Compound	System	Theory	Result
bimolecular gas-phase exchange SiHCl3 + SiF4 → SiHCl2F + SiClF3	-	ωB97X-D3(BJ)	distance between the Si and Cl atoms of the reacting bond in the first reactant 2.03 Å; first-reactant Mayer bond order for the Si–Cl bond that undergoes reaction 1.22; first reactant's Hirshfeld charge on silicon 0.35 e; reacting Si-F bond distance in reactant 2 1.57 Å; MBO of the reacting Si–F bond in reactant 2 1.20; q_Hirshfeld(Si) in reactant 2 0.69 e
SnCl4 + Si2Cl6 → Sn(SiCl3)Cl3 + SiCl4 silylation transition state in the gas phase	on the singlet surface	ωB97X-D3(BJ)	incipient Si–Cl bond distance 2.28 Å; Si–Cl Mayer bond order (forming bond) 0.76
bimolecular gas-phase exchange SiF4 + SiCl(CH3)3 → SiClF3 + SiF(CH3)3	-	ωB97X-D3(BJ)	length of the newly formed Si–Cl bond in the first product 2.00 Å; Mayer bond order between the newly bonded Si and Cl atoms in the first product 1.28; partial atomic charge (Hirshfeld) on Si in product 1 0.59 e; r(Si–F) for the bond formed in the second product 1.62 Å; Mayer bond order between the newly bonded Si and F atoms in the second product 1.07; q_Hirshfeld(Si) in product 2 0.45 e
gas-phase oxidative addition of SiH2Cl2 to IrCl(CO)3 to form Ir(SiH2Cl)Cl2(CO)3	-	ωB97X-D3(BJ)	silicon–chlorine distance across the broken bond in the product 2.98 Å; Si–Cl Mayer bond order in the product (broken bond) 0.14; d(Ir–Si) of the new bond in the product 2.38 Å; Mayer bond order of the new Ir-Si bond in the product 0.74; d(Ir–Cl) of the new bond in the product 2.36 Å; Mayer bond order of the new Ir-Cl bond in the product 0.72
pre-reaction adduct in the vapor-phase ligand substitution Nb(CH3)3Cl2 + SiH3N(CH3)2 → Nb(N(CH3)2)(CH3)3Cl + SiH3Cl	2S+1 = 1	ωB97X-D3(BJ)	Si-Cl bond distance (bond that forms during the reaction) 3.05 Å; Si-Cl Mayer bond order (bond formed by the reaction) 0.08
gas-phase ligand-exchange TS for MoOCl3 + SiH2Cl2 → MoH(O)Cl2 + SiHCl3	doublet pathway	ωB97X-D3(BJ)	incipient Si–Cl bond distance 2.35 Å; Si–Cl Mayer bond order (forming bond) 0.63
transition state in the aqueous cleavage of the Si-Cl bond of Si(SiH3)3-Cl (a cluster model of silicon after a halogen's etch) by acid hydrolysis with H3O⁺	6 further explicit waters, etchant at 1 mol/L, direct path with no adduct; at this point: Si-O forms, Si-Cl breaks and H transfer	B3LYP-D4/C-PCM	distance between the central Si and the leaving Cl 2.655 Å; magnitude of the imaginary wavenumber 619 cm^-1; Si···O distance for the bond being formed 1.852 Å; bond angle between the attacking and departing groups 178 °
the transition state of the gas-phase protolysis SiCl4 + PH3 → PH2SiCl3 + HCl	singlet path	ωB97X-D3(BJ)	d(Si–Cl) of the breaking bond 3.12 Å; Mayer bond order of the scissile silicon–chlorine bond 0.18; d(H–P) of the breaking bond 1.48 Å; Mayer bond order of the scissile hydrogen–phosphorus bond 0.72; incipient Si–P bond distance 2.24 Å; Si–P Mayer bond order (forming bond) 0.92
gas-phase reaction SiCl2(NH2)2 + NH3 → SiCl(NH2)3 + HCl	-	ωB97X-D3(BJ)	distance between the Si and Cl atoms of the reacting bond in the first reactant 2.05 Å; first-reactant Mayer bond order for the Si–Cl bond that undergoes reaction 1.16; first reactant's Hirshfeld charge on silicon 0.42 e; reacting H-N bond distance in reactant 2 1.01 Å; MBO of the reacting H–N bond in reactant 2 1.00
first transition state in the aqueous cleavage of the Si-Cl bond of Si(SiH3)3-Cl (a cluster model of silicon after a halogen's etch) by HF2⁻	1 further explicit water, etchant at 1 mol/L, associative path; at this point: Si-F forms	B3LYP-D4/C-PCM	distance between the central Si and the leaving Cl 2.234 Å; magnitude of the imaginary wavenumber 38 cm^-1; Si···F distance for the bond being formed 2.275 Å; bond angle between the attacking and departing groups 178 °